First-principles data

a regular Si-O bond near the interface of amorphous Y2O3 on amorphous SiO2, 0.7 Å into the amorphous SiO2 from interface 1, total charge 0, reaction: among the atoms of Si-O + a free H atom, a step that breaks Y-O, Y-O and Si-O and forms Y-O, Y-O, Y-O and O-H by r2SCAN+rVV10 (remark: one path at one site in one model; an end point may not be fully relaxed; may include a change elsewhere in the stack; not checked against measurements) → energy of the initial state relative to the neutral site alone and an isolated H atom 0.01 eV, E_fin relative to the isolated neutral site and a free H atom -0.47 eV
magnesium- and hafnium-codoped wurtzite AlN, with 16.7% and 16.7% of cation sites occupied, respectively, film orientation (0001), -2% biaxial strain, single quasi-random Al32Mg8Hf8N48 supercell, lowest unconstrained path located for switching 48 formula units by HSE06 on r2SCAN+rVV10 geometries → theoretical energy band gap (at the transition state) 3.5 eV
lone Ga adatom on pristine Si(100) (asymmetric dimers, p(2×2) periodicity) by transition-state theory on PBEsol with r2SCAN+rVV10's prefactor (remark: the same calculation in r2SCAN+rVV10 missed its lab check on barriers; the search for paths was incomplete; a saddle lies slightly off the traced path) → adatom hop rate per path along the easy diffusion direction at 25 °C 220000 s⁻¹, adatom hop rate per path along the easy diffusion direction at 100 °C 6.5e+06 s⁻¹, adatom hop rate per path along the easy diffusion direction at 250 °C 3e+08 s⁻¹
ZrSiO4 (I41/amd), vacancy of O next to a vacancy of Zr, charge 0, atom: O with 1 O at 1.49 Å and 1 Si at 1.70 Å, 1.9 Å from the defect by r2SCAN ΔSCF (remark: such values missed their lab check) → initial-state O 1s binding-energy shift with respect to the pristine crystal 2.01 eV
clean (0001) surface of β-Si3N4, surface Si atom (bonded to 3 N, and to C of the adsorbate; 0.2 Å below the adsorbate-free surface's top heavy atom; one of 2 alike) beside reacted GaEt3 (split into C2H5Ga (on N) and 2 × C2H5 (on Si)), surface coverage 0.67 nm⁻² by HSE06 ΔSCF on r2SCAN+rVV10 geometries (remark: its lab check passed, but had no case like this; the surface is metastable, as it has a lower form; other products may be lower) → BE(Si 2p3/2) relative to E_vac of the surface prior to adsorption (single-line experimental calibration) 106.66 eV, ΔBE(Si 2p3/2) vs. the substrate peak -0.15 eV
interstitial C near the interface of SiO2 on 4H-SiC(1-100), 1.0 Å into the amorphous SiO2 from interface 2, bonded to 1 C + 3 Si at charge +2, bonded to 1 C + 2 Si at charge -2 by HISS (remark: one site in one model; includes a wider rearrangement of the stack; the defect moves or rebonds away from this site; not converged with the cell's size; its depth differs with its charge; the same calculation in HSE06 missed its lab check) → disproportionation energy U_eff for 2 D^q → D^(q+1) + D^(q−1), q = +1 -0.14 eV, disproportionation energy U_eff for 2 D^q → D^(q+1) + D^(q−1), q = -1 -0.17 eV
bond cleavage in SiH3SiH2SiH2* yielding SiH2SiH2* and SiH3* on the Sc/Si-terminated (010) facet of ScSi (axes chosen so that c < a < b) by harmonic transition-state theory on optB88-vdW//rev-vdW-DF2 (remark: the same calculation in rev-vdW-DF2 missed its lab check on barriers) → log10 kb (s⁻¹ per site, unit coverages) at 300 °C 2.9
protonolysis reaction TaH3Cl2(g) + H2(g) → TaH4Cl(g) + HCl(g) by CCSD(T)//ωB97X-D3(BJ) (remark: the same calculation in ωB97M-V missed its lab check on transition metals' reaction enthalpies) → molar reaction enthalpy ΔrH at T = 298 K 204.3 kJ/mol
W(110)–monoclinic HfO2(010)–W(110) junction with O added at an areal density of 5.6 nm⁻², O atom (bonded to 2 W at 2.08 to 2.23 Å, 1 Hf at 2.17 Å and 1 La at 2.79 Å; bonded to the added La; 1.7 Å into the monoclinic HfO2(010) from the electrode's outer plane) at La on Hf's site (2.7 Å into the monoclinic HfO2(010) from the electrode's outer plane) in a stack by LAK ΔSCF on r2SCAN geometries (remark: atoms' shifts narrowly missed their lab check; one small model of the interface; includes a wider rearrangement of the stack; atoms move off their sites) → ΔEB(O 1s) relative to the same atom in the defect-free system -0.58 eV
sixth intermediate in the aqueous cleavage of the Ge-O bond of Ge(OH)3-OSiH3 (a cluster model of SiGe's oxide) by oxalic acid, 3 further explicit waters, etchant at 1 mol/L, associative path; at this point: adduct by ωB97M-V/SMD//B3LYP-D4 → Ge(central)–O(leaving) Wiberg index 0.32, q_IAO(central Ge) 1.70 e, IAO partial charge of the leaving oxygen atom -0.82 e
H-precovered AlN(0001), reaction site excepted, reaction AlCl3(g) + NH2* → NH(AlCl2)* + HCl(g) (exchange with a surface group; the two bonds swap partners) at a surface Al atom, 3/4 ML H, with an H-terminated Al neighbour, 1.00 nm² supercell by RPBE//r2SCAN+rVV10 (remark: not checked against measurements; the surface rearranged as it relaxed) → energy of reaction between isolated reactants and isolated products 0.10 eV
InGaZnO4 quenched into the amorphous state at 3 K ps⁻¹, In atom (bonded to 6 O; 3.71 Å from the defect) at interstitial H (charge +1; as a hydroxyl; nearest metals Ga at 2.5 Å, In at 2.7 Å, Ga at 2.9 Å, In at 3.1 Å and Zn at 3.1 Å) by DFT (r2SCAN) (remark: such values missed their lab check, which had only other elements; a learned potential made the glass) → ¹¹⁵In C_Q -178 MHz, EFG asymmetry parameter η 0.76